formula, space group, system, functional, remark, result, experiment
CdSmRaPSe₂, "Pnma, orthorhombic", -, r2SCAN+rVV10, -, ΔHf -1.6 eV atom⁻¹, -
RbLi5Nb6O12, P-3, -, r2SCAN meta-GGA, -, modulus of elasticity in shear 75 GPa; tensile modulus 183 GPa, -
Mg5Rh4Hg2, I4/mmm, (001) surface, r2SCAN meta-GGA, -, DFT-r2SCAN adsorption energy of atomic oxygen 1.28 eV, -
Mn₄Li₂KCsAs₄, "P4mm, tetragonal", -, r2SCAN meta-GGA, -, net magnetic moment μ 0.0 μB per atom, -
SnCo₄Sc₃, "R3̄m, rhombohedral", -, GGA-PBEsol, the magnetic order is undecided, highest magnetic moment on any atom 0.42 μB; magnetic polarization J 0.10 T; abs(P(EF)) 92 %; energy of the lowest non-ferromagnetic order relative to the ferromagnetic state 2 meV per magnetic atom, -
(110) HfNiLi₄O₆ surface, "C2, monoclinic", nonmagnetic calculation, r2SCAN meta-GGA, may be polar, surface formation energy 1.2 J/m^2, -
Ga₃CdY₂Ge, "P3̄m1, trigonal", -, GGA-PBEsol, -, modulus of elasticity in shear 40 GPa; tensile modulus 101 GPa, -
Th₂K₂O₅, "C2/m, monoclinic", -, r2SCAN meta-GGA, -, ΔHf -3.1 eV atom⁻¹, -
HgOS, "R3, rhombohedral", -, r2SCAN+rVV10, -, theoretical density 7.05 g/cc; E_coh per atom 2.93 eV atom⁻¹, -
KSc35As28Te14, P-3, -, r2SCAN meta-GGA, -, ΔHf -1.5 eV atom⁻¹, -
BSe, "P6₃mc, hexagonal", -, "G0W0@r2SCAN, before the exciton", -, computed G0W0 band gap without excitonic effects 2.92 eV, -
InZn₈Cu₁₅Si₈Te₁₆S₁₆, "P1, triclinic", -, r2SCANh, -, net magnetic moment μ 0.0 μB per atom, -
(102) PtMn surface, "Pnma, orthorhombic", -, r2SCAN meta-GGA, -, surface formation energy 1.7 J/m^2, -
SrBe3O4, P-62c, -, "r2SCAN (on a learned potential's structures, which DFT didn't relax again where its forces were small, with any size correction from that potential's own relaxations)", here with no correction for the supercell's size, copper interstitial migration energy along the most favorable pathway 1.61 eV, -
Fe₂TaSc, "Fm3̄m, cubic", -, r2SCAN meta-GGA, -, bulk elastic modulus 111 GPa, -
Ag₃AsSe₄, "I4̄2m, tetragonal", -, r2SCANh, -, computed band gap Eg 0.7 eV, -
VRhO₄, "P4̄2₁m, tetragonal", -, r2SCAN meta-GGA, -, net magnetic moment μ 0.0 μB per atom, -
MoSi₂O₇, "Cc, monoclinic", -, r2SCAN meta-GGA, -, theoretical density 2.99 g/cc; energy relative to the most stable decomposition products 38 meV/atom; E_coh per atom 6.09 eV atom⁻¹, -
Sc₄As₃Te, "Cmmm, orthorhombic", -, r2SCAN meta-GGA, -, theoretical density 5.10 g/cc; energy relative to the most stable decomposition products 36 meV/atom; E_coh per atom 4.92 eV atom⁻¹; Fermi-level density of states 0.27 per eV per atom, -
Ca₂Ba₃As₂Te₂, "R3̄m, rhombohedral", -, HSE06 hybrid DFT, -, computed minimum direct band gap 2.29 eV; computed fundamental gap including spin–orbit effects 1.98 eV, -
Cs3Gd2I9, P63/mmc, -, "PBEsol, at the ground state's structure", -, Ce(III) 5d level depth below EC (est.) 0.56 eV, -
HfTiNbSnB5, Cmcm, -, r2SCAN meta-GGA, -, theoretical density 7.86 g/cc; energy relative to the most stable decomposition products 105 meV/atom; E_coh per atom 6.56 eV atom⁻¹; Fermi-level density of states 0.20 per eV per atom, -
λ-SmBO₃, -, -, r2SCAN meta-GGA, 4f moments left out, net magnetic moment μ 0.0 μB per atom, -
(111) GaPtMg surface, "F4̄3m, cubic", -, r2SCAN meta-GGA, -, surface formation energy 0.9 J/m^2, -
ScKF₄, "Cmcm, orthorhombic", -, r2SCAN meta-GGA, -, net magnetic moment μ 0.0 μB per atom, -
RhSbS₃, "Pnma, orthorhombic", -, HSE06+D3, -, computed minimum direct band gap 1.58 eV; computed fundamental gap including spin–orbit effects 1.11 eV; theoretical density 5.77 g/cc; energy relative to the most stable decomposition products -5 meV/atom, -
BiSe₂, "C2/m, monoclinic", -, HSE06 hybrid DFT, -, computed minimum direct band gap 1.31 eV, -
AgYSb₂, "P4/nmm, tetragonal", -, r2SCAN meta-GGA, -, modulus of elasticity in shear 32 GPa; tensile modulus 84 GPa, -
BiCuMg2W4O16, P2/c, "(010) surface, slab: large", the study of adsorption in HSE06+D4 (starting from r2SCAN's structures), -, HSE06-D4 adsorption energy of CO -0.56 eV, -
LaBiAl2O6, Cmc21, (110) surface, r2SCAN meta-GGA, -, ionization potential (IP) 6.8 eV, -
SiO₂, "R3̄m, rhombohedral", -, HSE06 hybrid DFT, -, computed band gap Eg 7.1 eV, SiO2 (phase not stated): band gap 9.0 eV (indirect)
AlW₃Hf₂, "P6₃/mmc, hexagonal", -, r2SCAN meta-GGA, -, modulus of elasticity in shear 73 GPa; tensile modulus 195 GPa, -